| Compound | Case | Method | r(O-Hf) at the TS, bond formed [angstrom] | r(Sn-F) at the TS, bond formed [angstrom] | Sn-O distance at the transition state, a bond that the reaction breaks, shorter of two [angstrom] | Sn-O distance at the transition state, a bond that the reaction breaks, longer of two [angstrom] | Interatomic F-Hf distance in the activated complex (bond cleaved by the reaction) [angstrom] | Lower limit of the imaginary vibrational frequency at the transition state [cm-1] |
|---|---|---|---|---|---|---|---|---|
| HfF4 (100) with one HfF4 unit added | ligand transfer F* + Sn(acac)2 → acac* + SnF(acac), which hands acac to the added Hf atom (originally bonded to 6 F), 1.52 nm² cell | r2SCAN+rVV10 | 2.03 | 2.44 | 2.25 | 2.87 | 1.97 | 54 |